First-principles data

Ti5In2Sb in I4/mmm, No. 139, (100) facet, 10.4 Å thin film by PET-OMAD-S (machine-learned potential) -> surface energy per unit area 1.39 J/m2
Ti5MoCu2 in I4/mmm, No. 139, neutral copper vacancy, supercell size: 32 atoms, reference: pure elements by PBEsol -> defect formation energy 1.53 eV
In5AlAs6 in P31m, No. 157, (10-10) facet, 19.1 Å thin film by HSE06 -> electron affinity χ 4.04 eV
BaMgBi2 in P4/nmm, No. 129 by r²SCAN -> cell parameter a 4.686 Å, c lattice constant 12.62 Å, ρ 6.946 g/cm^3, mean nearest-neighbour distance 3.228 Å, average distance from Ba to its 12 nearest neighbors 3.859 Å
Y2Rh2In in Immm, No. 71, (010) facet, 11.6 Å thin film by HSE06 -> average DOS within approximately ±0.2 eV of the Fermi level 0.490 states/eV per atom
TaPd2Cu in I4/mmm by HSE06 -> average DOS within approximately ±0.2 eV of the Fermi level 0.389 states/eV per atom, average band velocity magnitude at E_F 2.959 10⁵ m/s
Ta4FeCo in I422, (100) surface, 12.1 Å film by vdW-DF2 (remark: doubtful: it includes the strain energy of another functional's geometry) -> surface energy per unit area 2.39 J/m2
Ag3VSe4 in P-43m, No. 215, neutral silver vacancy, supercell size: 32 atoms, reference: pure elements by r²SCAN -> defect formation energy 0.57 eV
Pt3Cu4 in C2/m, No. 12, (100) facet, 10.4 Å thin film by r2SCAN+SOC -> average DOS within approximately ±0.2 eV of the Fermi level 0.632 states/eV per atom
Ta4WSe10 in Cm, No. 8, nanosheet, 1L by r2SCAN+D3(BJ) -> average DOS within approximately ±0.2 eV of the Fermi level 0.451 states/eV per atom
Ta2NbRu2Cu in P4mm, No. 99, (110) facet, 6.4 Å thin film by r2SCAN+SOC (remark: doubtful: it includes the strain energy of another functional's geometry) -> surface energy per unit area 2.28 J/m2
Ba2Pt4InSn in P-3m1, No. 164, (10-10) facet, 12.0 Å thin film by HSE12 -> average DOS within approximately ±0.2 eV of the Fermi level 0.413 states/eV per atom
SrPdF6 in R-3m, (11-20) surface, 7.3 Å film by PBEsol -> ionisation energy 8.49 eV
In4As3Sb in Pmm2, neutral F interstitial, 32-atom cell, from the pure elements by MS-B86bl (remark: doubtful: it includes the strain energy of another functional's geometry) -> defect formation energy -1.99 eV
Cd4ZnSeTe4 in Cm, No. 8, (010) facet, 6.7 Å thin film by r²SCAN -> surface energy per unit area 0.30 J/m2
La2FeO4 in I4/mmm, No. 139 by PBEsol -> volume per atom 13.0 Å3/atom